Relaxed structures from a DFT study of Nb on In's site in InAl7N8 (Cm)

They can include metastable forms and reference structures, such as a clean host or a free molecule. Learned potentials proposed many of the starting structures, and made any amorphous part.

A periodic cell (Al28In3N32Nb, charge -2, atomic moments summing to 1.2 μB), relaxed in r2SCAN with forces of up to 0.53 eV/Å left:
64
Lattice="-5.0701 6.3149 5.4776 5.0701 6.3149 -5.4776 -5.1002 6.3149 -5.4806" pbc="T T T"
Al -0.072 11.085 -8.222
N -0.728 9.503 -7.442
Al -2.613 9.496 -7.318
Al -2.52 12.641 -7.286
Al -2.614 15.784 -7.317
N -0.597 12.64 -7.228
N -2.781 6.322 -5.453
Al -0.139 6.325 -5.464
N 1.813 6.325 -5.453
N 2.102 9.448 -5.491
N -3.118 9.517 -5.453
In -0.007 9.513 -5.475
In -5.091 12.636 -5.475
N -2.972 12.64 -5.455
N -3.122 15.764 -5.452
N -0.666 7.819 -4.457
N -5.815 7.873 -4.453
Al -2.538 7.946 -4.522
Al 2.521 7.855 -4.524
N -5.717 10.873 -4.527
Al -2.525 11.078 -4.501
Al -2.525 14.202 -4.5
N -5.716 14.402 -4.529
N -5.807 17.403 -4.453
N -0.64 11.181 -4.402
Al -5.126 11.017 -2.765
Al -5.127 14.262 -2.765
N -3.213 4.731 -2.722
Al -0.03 4.764 -2.716
N 1.876 4.78 -2.696
Al -5.144 7.879 -2.747
N -3.214 7.92 -2.721
Al -0.03 7.888 -2.714
N 1.874 7.871 -2.694
N -3.224 11.035 -2.72
N -3.225 14.246 -2.721
Al 0.001 11.112 -2.595
N -0.734 6.326 -1.959
N -5.799 9.462 -1.963
Al -7.628 12.64 -1.89
N -5.686 12.64 -1.888
N -0.854 12.642 -1.939
Al -2.519 3.161 -1.839
N -0.618 3.198 -1.839
Al -2.619 6.325 -1.84
Al -2.518 9.491 -1.839
N -0.615 9.456 -1.835
Al -2.68 12.641 -1.807
Nb -9.811 12.635 -0.211
Al 0.002 2.965 -0.009
N -3.122 6.325 0.022
In -5.071 9.452 0.003
N -2.964 9.517 -0.013
Al 0 9.673 -0.003
Al -5.083 6.326 0.094
Al -2.491 4.7 0.914
Al -2.489 7.948 0.913
Al -7.606 11.017 0.957
N -5.736 11.145 1.019
Al -2.545 11.111 0.953
N -5.71 7.785 1.075
N -3.125 4.72 2.696
N -3.121 7.931 2.694
Al -5.065 7.857 2.885

A periodic cell (Al28In3N32Nb, charge -2, atomic moments summing to 2.4 μB), relaxed in r2SCAN with forces of up to 0.26 eV/Å left:
64
Lattice="-5.0701 6.3149 5.4776 5.0701 6.3149 -5.4776 -5.1002 6.3149 -5.4806" pbc="T T T"
Al -0.049 11.066 -8.208
N -0.723 9.495 -7.43
Al -2.606 9.488 -7.314
Al -2.508 12.64 -7.288
Al -2.606 15.791 -7.314
N -0.588 12.64 -7.242
Al -0.135 6.325 -5.46
N 1.83 6.325 -5.454
Al -5.088 9.343 -5.483
N -3.117 9.507 -5.454
In -0.002 9.501 -5.469
N 2.106 9.457 -5.491
In -5.081 12.64 -5.48
N -2.965 12.64 -5.457
N -3.118 15.773 -5.454
Al -5.088 15.937 -5.483
N -2.806 6.325 -5.45
N -0.659 7.816 -4.454
Al -2.549 7.909 -4.54
Al 2.524 7.871 -4.528
N -5.721 10.9 -4.522
Al -2.522 11.069 -4.504
Al -2.523 14.211 -4.504
N -5.722 14.379 -4.522
N -5.803 7.952 -4.429
N -0.639 11.173 -4.42
N -5.803 17.327 -4.429
Al -5.13 11.023 -2.758
Al -5.13 14.257 -2.758
N -3.2 4.73 -2.72
Al -0.022 4.763 -2.719
N 1.89 4.777 -2.699
Al -5.12 7.898 -2.73
N -3.2 7.919 -2.72
Al -0.022 7.886 -2.719
N 1.89 7.873 -2.699
N -3.227 11.03 -2.725
N -3.227 14.25 -2.725
Al 0.011 11.104 -2.612
N -0.72 6.325 -1.961
N -5.793 9.469 -1.953
N -0.879 12.64 -2.019
N -5.681 12.64 -1.876
Al -2.51 3.162 -1.842
N -0.609 3.199 -1.839
Al -2.608 6.325 -1.842
N -0.609 9.45 -1.838
Al -2.51 9.487 -1.841
Al -7.653 12.64 -1.836
Al -2.696 12.64 -1.824
N -3.124 6.325 0.017
In -5.072 9.464 0.009
N -2.964 9.507 -0.013
Al -5.083 6.325 0.088
Al -2.496 4.713 0.919
Al -2.496 7.936 0.919
Al -7.62 11.056 0.937
N -5.73 11.148 1.024
Al -2.546 11.093 0.95
N -5.709 7.792 1.058
N -3.119 4.725 2.703
N -3.119 7.924 2.703
Al -5.059 7.86 2.866
Nb -4.928 6.325 5.304

A periodic cell (Al28In3N32Nb, charge -1, atomic moments summing to 1.9 μB), relaxed in r2SCAN with forces of up to 0.13 eV/Å left:
64
Lattice="-5.0701 6.3149 5.4776 5.0701 6.3149 -5.4776 -5.1002 6.3149 -5.4806" pbc="T T T"
Al -0.036 11.068 -8.239
N -0.72 9.493 -7.47
Al -2.605 9.495 -7.328
Al -2.511 12.644 -7.297
N -0.59 12.638 -7.261
Al -2.621 15.797 -7.295
Al -0.077 6.321 -5.457
N 1.882 6.329 -5.459
Al -5.088 9.365 -5.489
N -3.117 9.518 -5.469
In -0.017 9.48 -5.509
N 2.093 9.47 -5.474
In -5.085 12.61 -5.486
N -2.97 12.647 -5.466
Al -5.114 15.833 -5.446
N -3.157 15.786 -5.445
Al -2.569 7.903 -4.56
N -0.675 7.801 -4.468
Al 2.499 7.894 -4.508
N -5.74 10.897 -4.495
Al -2.536 11.07 -4.526
N -0.656 11.161 -4.47
Al -2.528 14.214 -4.507
N -5.733 14.33 -4.5
N -5.731 17.322 -4.504
N -5.823 7.987 -4.388
N -3.194 4.731 -2.716
Al -0.017 4.776 -2.735
N 1.907 4.782 -2.726
Al -5.118 7.913 -2.693
N -3.197 7.92 -2.724
Al -0.03 7.885 -2.722
N 1.878 7.886 -2.694
Al -5.117 11.021 -2.743
N -3.208 11.031 -2.728
Al -0.025 11.054 -2.727
Al -5.107 14.239 -2.75
N -3.195 14.235 -2.711
N -0.722 6.329 -1.963
N -0.783 12.568 -1.979
N -5.804 9.48 -1.929
N -5.668 12.637 -1.853
Al -2.506 3.173 -1.83
N -0.608 3.217 -1.847
Al -2.609 6.322 -1.836
Al -2.504 9.483 -1.84
N -0.585 9.47 -1.823
Al -2.641 12.624 -1.831
Al -7.604 12.661 -1.832
Nb 0.077 0.191 -0.108
N -3.135 6.321 0.024
In -5.059 9.468 0.029
N -2.946 9.496 -0.008
N -7.99 12.607 0.007
Al -5.09 6.326 0.066
Al -2.518 4.725 0.946
Al -2.508 7.916 0.932
Al -2.497 11.086 0.935
Al -7.623 11.052 0.954
N -5.739 11.165 1.009
N -5.715 7.785 1.063
N -3.126 7.91 2.721
N -3.173 4.76 2.76
Al -5.057 7.866 2.869

A periodic cell (Al28In3N32Nb, charge -1, atomic moments summing to 1.9 μB), relaxed in r2SCAN with forces of up to 0.14 eV/Å left:
64
Lattice="-5.0701 6.3149 5.4776 5.0701 6.3149 -5.4776 -5.1002 6.3149 -5.4806" pbc="T T T"
Al -0.043 11.066 -8.203
N -0.743 9.497 -7.435
Al -2.624 9.489 -7.306
Al -2.52 12.639 -7.291
N -0.603 12.639 -7.258
Al -2.624 15.789 -7.306
N 1.881 6.325 -5.455
Al -5.104 9.396 -5.46
N -3.154 9.489 -5.452
In -0.011 9.474 -5.482
N 2.103 9.458 -5.473
In -5.093 12.639 -5.48
N -2.979 12.639 -5.46
N -3.154 15.789 -5.451
Al -5.105 15.882 -5.459
N -3.011 6.325 -5.421
Al -0.094 6.324 -5.449
Al -0.035 12.639 -5.415
N -0.694 7.796 -4.461
Al -2.589 7.889 -4.522
Al 2.543 7.886 -4.512
N -5.748 10.917 -4.503
Al -2.55 11.058 -4.516
N -0.664 11.16 -4.454
Al -2.55 14.22 -4.516
N -5.748 14.361 -4.503
N -5.756 7.952 -4.444
N -5.756 17.326 -4.444
N -3.2 4.725 -2.698
Al -0.037 4.769 -2.724
N 1.882 4.774 -2.706
Al -5.113 7.897 -2.725
N -3.201 7.924 -2.698
Al -0.037 7.88 -2.724
N 1.881 7.875 -2.705
Al -5.152 11.025 -2.744
N -3.24 11.028 -2.725
Al 0.003 11.061 -2.699
Al -5.152 14.253 -2.744
N -3.24 14.25 -2.725
N -0.88 12.638 -2.072
N -0.73 6.324 -1.956
N -5.813 9.466 -1.957
Al -2.733 12.639 -1.853
Al -2.519 3.163 -1.828
N -0.606 3.187 -1.831
Al -2.617 6.324 -1.829
Al -2.519 9.485 -1.828
N -0.606 9.461 -1.83
Al -7.688 12.639 -1.792
N -5.707 12.639 -1.837
Nb -0.08 12.64 -0.282
N -3.148 6.324 0.027
In -5.082 9.489 -0.004
N -2.967 9.505 0.005
Al -2.521 4.728 0.933
Al -2.521 7.921 0.933
N -5.734 7.803 1.025
Al -7.659 11.075 0.956
Al -2.528 11.078 0.965
N -5.764 11.168 1.016
N -3.149 4.736 2.727
N -3.148 7.913 2.727
Al -5.067 7.902 2.779

A periodic cell (Al56In7N64Nb, charge -1, atomic moments summing to 1.9 μB), relaxed in r2SCAN:
128
Lattice="-10.1702 -6.3149 -0.003 10.1702 -6.3149 0.003 0.0301 -6.3149 10.9582" pbc="T T T"
N -2.975 -9.482 0.006
In 5.097 -9.463 0.005
N 1.979 -9.435 0.027
N -8.001 -6.339 0.019
Al -5.126 -6.313 0.036
N -3.156 -6.319 0.03
In 0.001 -6.337 0.005
N 2.117 -6.306 0.006
Al 5.064 -6.309 0.04
N 7.007 -6.311 0.028
N 1.933 -3.161 0.029
N -2.956 -3.149 0.01
Al -0.026 -3.123 0.043
Al 2.533 -11.048 0.93
Al -2.518 -7.911 0.949
Al -2.559 -11.056 0.975
N -0.638 -8.055 0.993
Al -7.631 -7.894 0.958
Al 2.56 -7.879 0.957
Al 7.681 -7.875 0.951
N -5.739 -7.786 1.022
N 4.438 -7.768 1.023
N -5.739 -4.838 1.017
N 4.423 -4.845 1.02
Al -2.528 -4.732 0.954
Al 2.543 -4.734 0.954
N -0.649 -4.623 1.009
N -0.626 -1.637 0.991
N -0.714 -10.965 1.091
Al -0.005 -7.925 2.741
Al -0.007 -1.583 2.732
N -3.199 -11.067 2.784
Al -0.014 -11.041 2.782
N 1.907 -11.028 2.765
N -8.258 -7.91 2.77
Al -5.086 -7.873 2.754
N -3.167 -7.874 2.765
N 1.912 -7.909 2.765
Al 5.09 -7.869 2.759
N 7.004 -7.872 2.766
N -3.169 -4.751 2.766
Al 5.065 -4.75 2.766
Al -5.087 -4.748 2.751
Al -0.004 -4.713 2.755
N 1.913 -4.713 2.765
N -0.707 -9.47 3.538
N -5.784 -6.31 3.524
N 4.373 -6.315 3.528
N -0.695 -3.152 3.529
Al 2.492 -12.625 3.647
Al 2.599 -9.47 3.65
Al -2.485 -12.628 3.655
N -0.569 -12.633 3.686
Al -7.581 -9.463 3.654
N -5.658 -9.464 3.665
Al -2.594 -9.472 3.655
N 4.523 -9.468 3.668
Al 7.589 -9.467 3.656
Al -2.478 -6.312 3.652
N -0.559 -6.316 3.663
Al 2.485 -6.314 3.652
In -5.06 -12.63 5.474
N -2.95 -12.628 5.487
Al -0.004 -12.631 5.518
N 1.949 -12.622 5.504
N -8.037 -9.464 5.479
Al -5.09 -9.466 5.512
N -3.14 -9.469 5.506
In 0.029 -9.477 5.481
N 2.139 -9.467 5.485
Al 5.084 -9.467 5.52
N 7.038 -9.473 5.513
In -5.053 -6.308 5.477
N -2.942 -6.309 5.486
Al -0.004 -6.305 5.533
N 1.949 -6.31 5.502
In 0.019 -3.171 5.495
Al -2.517 -14.204 6.438
Al 2.561 -14.205 6.432
Al -2.521 -11.05 6.437
Al -7.596 -11.04 6.422
Al 2.567 -11.044 6.433
Al -2.518 -7.89 6.434
Al 2.563 -7.886 6.438
N -0.64 -14.09 6.489
N -0.641 -11.165 6.498
Al 7.673 -11.053 6.456
N -5.715 -10.933 6.482
N 4.444 -10.933 6.494
N -5.73 -8 6.487
N 4.441 -8.003 6.495
N -0.642 -7.789 6.483
N -0.621 -4.851 6.542
N -3.173 -14.219 8.239
Al 0.001 -14.18 8.233
N 1.924 -14.18 8.24
Al 5.087 -14.226 8.233
Al 0.007 -11.071 8.242
N 1.924 -11.062 8.24
N -8.203 -11.043 8.207
Al -5.083 -11.032 8.233
N -3.164 -11.031 8.242
Al 5.09 -11.025 8.239
N 6.997 -11.031 8.248
N -3.18 -7.921 8.231
Al -0.006 -7.894 8.231
N 1.914 -7.87 8.242
Al 5.085 -7.9 8.239
Al 0.04 -17.4 8.35
N -0.697 -12.621 9.005
N -5.767 -9.466 9.001
N 4.385 -9.465 9.001
N -0.753 -6.378 8.976
Al -2.479 -15.78 9.131
Al 2.513 -15.782 9.132
N -0.587 -15.737 9.113
Al -7.588 -12.601 9.142
N -5.647 -12.625 9.137
Al -2.587 -12.628 9.134
Al 2.605 -12.624 9.135
N 4.527 -12.625 9.143
Al 7.566 -12.642 9.13
Al -2.477 -9.469 9.135
N -0.557 -9.485 9.139
Al 2.497 -9.462 9.136
Nb 0.102 -18.764 10.848
Al 0.04 -15.902 10.951
In -5.052 -15.784 10.953

A periodic cell (Al28In3N32Nb, charge -1, net moment 3 μB), relaxed in HSE06 with forces of up to 0.12 eV/Å left:
64
Lattice="-5.0701 6.3149 5.4776 5.0701 6.3149 -5.4776 -5.1002 6.3149 -5.4806" pbc="T T T"
Al -0.04 11.06 -8.236
N -0.725 9.488 -7.459
Al -2.613 9.488 -7.325
Al -2.516 12.642 -7.299
N -0.595 12.635 -7.266
Al -2.624 15.8 -7.292
Al -0.058 6.322 -5.452
N 1.907 6.329 -5.457
N -3.124 9.509 -5.464
In -0.014 9.48 -5.506
N 2.091 9.474 -5.474
In -5.085 12.611 -5.487
N -2.977 12.646 -5.467
Al -5.119 15.829 -5.443
N -3.162 15.79 -5.444
Al -2.559 7.902 -4.556
N -0.667 7.802 -4.471
Al 2.508 7.9 -4.506
N -5.74 10.904 -4.494
Al -2.539 11.067 -4.53
N -0.658 11.161 -4.478
Al -2.531 14.215 -4.511
N -5.734 14.324 -4.497
N -5.727 17.324 -4.504
N -5.808 7.985 -4.393
N -3.197 4.732 -2.716
Al -0.019 4.777 -2.735
N 1.906 4.776 -2.725
Al -5.121 7.917 -2.689
N -3.199 7.92 -2.726
Al -0.028 7.885 -2.722
N 1.881 7.889 -2.694
Al -5.116 11.024 -2.742
N -3.205 11.029 -2.73
Al -0.027 11.052 -2.735
Al -5.107 14.238 -2.745
N -3.193 14.233 -2.714
N -0.72 6.33 -1.957
N -0.769 12.571 -1.976
N -5.805 9.486 -1.925
Al -2.51 3.173 -1.831
N -0.613 3.217 -1.848
Al -2.61 6.322 -1.838
Al -2.507 9.482 -1.839
N -0.587 9.47 -1.823
N -5.663 12.637 -1.841
Al -2.633 12.622 -1.836
Al -7.596 12.659 -1.832
Nb 0.081 0.191 -0.114
Al 0.005 3.058 -0.009
N -3.139 6.32 0.02
In -5.061 9.47 0.026
N -2.954 9.491 -0.007
N -7.998 12.611 0.006
Al -5.094 6.33 0.061
Al -2.519 4.728 0.947
Al -2.511 7.911 0.933
Al -2.494 11.077 0.937
Al -7.622 11.055 0.954
N -5.735 11.166 1.005
N -5.718 7.79 1.055
N -3.131 7.902 2.724
N -3.173 4.762 2.762
Al -5.064 7.87 2.86

A periodic cell (Al28In3N32Nb, charge -2, net moment 4 μB), relaxed in HSE06:
64
Lattice="-5.0701 6.3149 5.4776 5.0701 6.3149 -5.4776 -5.1002 6.3149 -5.4806" pbc="T T T"
Al -0.051 11.064 -8.206
N -0.726 9.492 -7.425
Al -2.612 9.482 -7.311
Al -2.51 12.64 -7.288
Al -2.612 15.797 -7.311
N -0.591 12.64 -7.244
Al -0.118 6.325 -5.459
N 1.856 6.325 -5.454
Al -5.094 9.346 -5.481
N -3.125 9.502 -5.45
In 0.001 9.497 -5.471
N 2.104 9.46 -5.489
In -5.08 12.64 -5.482
N -2.97 12.64 -5.457
N -3.124 15.777 -5.45
Al -5.094 15.933 -5.481
N -2.832 6.325 -5.441
N -0.657 7.815 -4.459
Al -2.55 7.907 -4.535
Al 2.535 7.878 -4.524
N -5.72 10.906 -4.523
Al -2.523 11.067 -4.506
Al -2.523 14.212 -4.507
N -5.72 14.373 -4.523
N -5.788 7.947 -4.432
N -0.638 11.166 -4.428
N -5.788 17.332 -4.432
Al -5.133 11.025 -2.757
Al -5.133 14.254 -2.757
N -3.201 4.73 -2.717
Al -0.023 4.765 -2.721
N 1.892 4.774 -2.698
Al -5.121 7.9 -2.729
N -3.2 7.919 -2.717
Al -0.023 7.885 -2.721
N 1.892 7.875 -2.698
N -3.227 11.028 -2.727
N -3.227 14.251 -2.727
Al 0.006 11.101 -2.619
N -0.718 6.325 -1.956
N -0.868 12.64 -2.026
N -5.796 9.473 -1.947
N -5.681 12.64 -1.867
Al -2.512 3.164 -1.84
N -0.61 3.201 -1.839
Al -2.609 6.325 -1.842
N -0.61 9.449 -1.839
Al -2.512 9.486 -1.84
Al -7.652 12.64 -1.823
Al -2.689 12.64 -1.833
N -3.126 6.325 0.016
In -5.069 9.468 0.006
N -2.966 9.505 -0.011
Al -5.086 6.325 0.085
Al -2.496 4.718 0.921
Al -2.496 7.932 0.921
Al -7.62 11.057 0.942
N -5.708 7.798 1.05
N -5.727 11.149 1.018
Al -2.535 11.087 0.954
N -3.122 4.733 2.705
N -3.122 7.916 2.705
Al -5.064 7.864 2.859
Nb -4.94 6.325 5.288

A periodic cell (Al28In3N32Nb, charge -1, net moment 3 μB), relaxed in DD-RSH-CAM with forces of up to 0.20 eV/Å left:
64
Lattice="-5.0701 6.3149 5.4776 5.0701 6.3149 -5.4776 -5.1002 6.3149 -5.4806" pbc="T T T"
Al -0.041 11.056 -8.235
N -0.726 9.486 -7.459
Al -2.613 9.486 -7.324
Al -2.516 12.642 -7.299
N -0.596 12.636 -7.27
Al -2.623 15.799 -7.294
N 1.914 6.328 -5.457
N -3.123 9.505 -5.462
In -0.016 9.48 -5.505
N 2.091 9.475 -5.475
In -5.088 12.613 -5.487
N -2.977 12.644 -5.468
Al -0.053 6.322 -5.448
Al -5.121 15.824 -5.441
N -3.161 15.793 -5.445
Al -2.553 7.899 -4.553
N -0.664 7.8 -4.47
Al 2.513 7.904 -4.507
N -5.742 10.908 -4.49
Al -2.539 11.067 -4.531
N -0.66 11.163 -4.479
Al -2.533 14.213 -4.513
N -5.737 14.324 -4.492
N -5.728 17.316 -4.501
N -5.805 7.99 -4.397
N -3.198 4.734 -2.718
Al -0.021 4.778 -2.735
N 1.906 4.774 -2.724
Al -5.122 7.92 -2.693
N -3.199 7.92 -2.725
Al -0.027 7.885 -2.723
N 1.882 7.889 -2.695
Al -5.114 11.024 -2.742
N -3.204 11.03 -2.73
Al -0.03 11.055 -2.737
Al -5.108 14.238 -2.744
N -3.193 14.232 -2.715
N -0.719 6.331 -1.96
N -0.765 12.575 -1.978
N -5.805 9.487 -1.928
Al -2.511 3.174 -1.832
N -0.615 3.218 -1.849
Al -2.608 6.323 -1.839
Al -2.507 9.483 -1.836
N -0.587 9.471 -1.824
N -5.662 12.637 -1.839
Al -2.629 12.622 -1.838
Al -7.593 12.656 -1.829
Nb 0.074 0.184 -0.109
Al 0.002 3.065 -0.008
N -3.138 6.32 0.02
In -5.064 9.472 0.025
N -2.954 9.488 -0.006
N -7.999 12.614 0.007
Al -5.096 6.329 0.06
Al -2.519 4.727 0.947
Al -2.512 7.911 0.937
Al -2.494 11.073 0.938
Al -7.619 11.059 0.954
N -5.734 11.169 1.006
N -5.721 7.789 1.05
N -3.133 7.898 2.727
N -3.175 4.762 2.762
Al -5.067 7.873 2.853

A periodic cell (Al28In3N32Nb, charge -2, net moment 4 μB), relaxed in DD-RSH-CAM with forces of up to 0.11 eV/Å left:
64
Lattice="-5.0701 6.3149 5.4776 5.0701 6.3149 -5.4776 -5.1002 6.3149 -5.4806" pbc="T T T"
Al -0.052 11.062 -8.207
N -0.726 9.49 -7.427
Al -2.611 9.481 -7.311
Al -2.511 12.64 -7.287
Al -2.611 15.798 -7.311
N -0.593 12.64 -7.246
Al -0.113 6.325 -5.455
N 1.862 6.325 -5.454
Al -5.096 9.35 -5.48
In -0.001 9.495 -5.472
N 2.104 9.462 -5.488
In -5.083 12.64 -5.483
N -2.971 12.64 -5.457
Al -5.096 15.929 -5.48
N -2.837 6.325 -5.439
N -3.123 9.5 -5.449
N -3.123 15.779 -5.449
N -0.657 7.812 -4.459
Al -2.546 7.903 -4.534
Al 2.54 7.881 -4.523
N -5.722 10.907 -4.519
Al -2.522 11.067 -4.508
Al -2.522 14.212 -4.508
N -5.722 14.372 -4.519
N -5.787 7.954 -4.431
N -0.64 11.168 -4.431
N -5.787 17.325 -4.431
Al -5.131 11.025 -2.757
Al -5.131 14.254 -2.757
N -3.2 4.731 -2.717
Al -0.024 4.766 -2.723
N 1.891 4.773 -2.698
Al -5.122 7.902 -2.73
N -3.2 7.919 -2.717
Al -0.024 7.884 -2.723
N 1.891 7.877 -2.697
N -3.226 11.029 -2.727
N -3.226 14.251 -2.727
Al 0.003 11.1 -2.623
N -0.718 6.325 -1.959
N -0.865 12.64 -2.032
N -5.796 9.474 -1.949
N -5.68 12.64 -1.865
Al -2.512 3.165 -1.839
N -0.611 3.202 -1.84
Al -2.608 6.325 -1.842
N -0.611 9.447 -1.84
Al -2.512 9.485 -1.839
Al -7.648 12.64 -1.819
Al -2.683 12.64 -1.835
N -3.125 6.325 0.015
In -5.071 9.469 0.006
N -2.966 9.503 -0.01
Al -5.088 6.325 0.085
Al -2.496 4.717 0.923
Al -2.496 7.933 0.923
Al -7.616 11.061 0.943
N -5.71 7.797 1.047
Al -2.53 11.084 0.955
N -5.727 11.153 1.019
N -3.124 4.735 2.707
N -3.124 7.915 2.707
Al -5.067 7.865 2.855
Nb -4.949 6.325 5.286

A periodic cell (Al28In3N32Nb, charge -2, net moment 2 μB), relaxed in DD-RSH-CAM:
64
Lattice="-5.0701 6.3149 5.4776 5.0701 6.3149 -5.4776 -5.1002 6.3149 -5.4806" pbc="T T T"
Al -0.056 11.069 -8.2
N -0.723 9.491 -7.426
Al -2.611 9.479 -7.305
Al -2.515 12.638 -7.286
Al -2.61 15.793 -7.313
N -0.597 12.64 -7.237
N -2.844 6.334 -5.462
Al -0.108 6.327 -5.459
N 1.858 6.324 -5.456
In -0.005 9.497 -5.467
N 2.101 9.457 -5.491
In -5.087 12.636 -5.479
N -2.974 12.641 -5.456
N -3.122 15.778 -5.452
Al -5.096 15.941 -5.483
N -3.114 9.505 -5.448
N -0.66 7.81 -4.461
Al -2.549 7.907 -4.539
Al 2.535 7.876 -4.52
N -5.716 10.895 -4.523
Al -2.522 11.07 -4.506
Al -2.523 14.212 -4.511
N -5.72 14.379 -4.518
N -5.801 7.936 -4.42
N -0.638 11.171 -4.424
N -5.797 17.344 -4.421
Al -5.122 11.019 -2.762
Al -5.124 14.257 -2.758
N -3.206 4.737 -2.723
Al -0.032 4.775 -2.723
N 1.884 4.769 -2.696
Al -5.127 7.899 -2.728
N -3.203 7.919 -2.718
Al -0.028 7.883 -2.723
N 1.885 7.874 -2.695
N -3.216 11.035 -2.723
N -3.219 14.251 -2.728
Al 0.011 11.095 -2.622
N -0.723 6.329 -1.955
N -0.84 12.652 -2.018
N -5.794 9.474 -1.947
N -5.672 12.638 -1.872
Al -2.516 3.171 -1.842
N -0.622 3.216 -1.849
Al -2.611 6.327 -1.842
N -0.616 9.445 -1.84
Al -2.515 9.484 -1.835
Al -7.624 12.627 -1.834
Al -2.672 12.644 -1.832
Al 0.009 2.999 -0.009
N -3.123 6.325 0.018
In -5.075 9.473 0.007
N -2.967 9.502 -0.002
Al -5.086 6.324 0.089
Al -2.489 4.709 0.918
Al -2.495 7.93 0.928
Al -7.622 11.065 0.933
N -5.71 7.798 1.048
Al -2.54 11.088 0.959
N -5.732 11.16 1.014
N -3.116 4.73 2.702
N -3.128 7.904 2.718
Al -5.072 7.89 2.85
Nb -4.937 6.293 5.288
